Compound & Space group & Case & Method & Remark & Isotropic ¹¹⁵In hyperfine coupling a [MHz] & Axial ¹¹⁵In hyperfine coupling b (A∥ = a + 2b) [MHz] \\
\hline
cubic In2O3 & - & (F_{O}–v_{In}) defect complex, charge -1, spin 1/2, on the In site with 6 O at a mean 2.19 Å, about C1 symmetry, nucleus: In with 6 O at 2.08 to 2.22 Å, 2.17 Å from the atom with the most spin & DD-PBE0 on HSE06 geometries & this charge is never the stable one; the isotropic part lacks core polarization & -104 & -2.99 \\
InGaZnO4 & P2/m & W on In's site next to a vacancy of In, Ga and Zn ordered in rows, charge +1, spin 1/2, on the In site with 6 O at a mean 2.19 Å and the In site with 6 O at a mean 2.19 Å, about C1 symmetry, nucleus: In with 6 O at 2.13 to 2.24 Å, 5.06 Å from the atom with the most spin & PBEsol on HSE06 geometries & the isotropic part lacks core polarization & -5.57 & 0.24 \\